Crystal, Symmetry, Functional, K_0 [GPa]
Cu2CdGeS2Se2, "Fmm2, #42", SevenNet-l3i5 (machine-learned potential), 60
CaPt3Cu2, "P6/mmm, #191", HSE06 hybrid DFT, 145
ZrPdAg, P4/nmm, DFT (PBEsol), 133
MgScZn, "P-62m, #189", r2SCAN meta-GGA, 65